First-principles data

Within LDA, ZrTe2S (P21/m) (remark: doubtful: it includes the strain energy of another functional's geometry) is found to have an energy of mixing from ZrS3 and ZrTe3 in the P21/m structure of 6.972 meV/atom.